Calculated properties

Formula; Symmetry; Case; Theory; Elastic Debye temperature [K]
Zr3Se; Cmcm; -; PBEsol; 332.7
Rb2GeBr2I2; I4/mmm; -; HSE06; 131.1
VCr2AlB4; Pmmm; -; HSE06; 1021
Ni3Pt5Si4; C2; -; PET-OMat-S (machine-learned potential); 275.9
NbFe3; Pm-3m; -; PBEsol; 456.7
CoPdS2; P-6m2; -; PBEsol; 358.8
Al5GaNP3As2; Pm; -; PET-OMAD-S (machine-learned potential); 425.5
Co2GaGe; Fm-3m; -; BEEF-vdW; 343.2
BaIn2; Imma; -; PBEsol; 206.2
ScIrCoGe; F-43m; on the lattice of ScIrCoSn; PBEsol; 253.9
BaCa2Sn; Cmcm; -; PBEsol; 183.3
NbRuCoAl; F-43m; -; r2SCAN; 471.4
MgCd3SeTe3; P3m1; -; r2SCAN; 170.1
SbNO; I2_12_12_1; -; HSE06; 221.2
In6AlGaAs8; Amm2; -; MACE-MPA-0 (machine-learned potential); 234.8
Mo2RhNi; Pmmn; -; PBEsol; 479.6